Calculations on strontium iridium nitride (Sr6IrN) in C2/m with r2SCAN+rVV10 yield a layer spacing in the crystal of 6.35 Å and a shortest contact between layers of 4.41 Å.

Calculations on cesium rubidium oxide (Cs2RbO) in C2/m with r2SCAN+rVV10 yield a layer spacing in the crystal of 8.07 Å and a shortest contact between layers of 4.91 Å.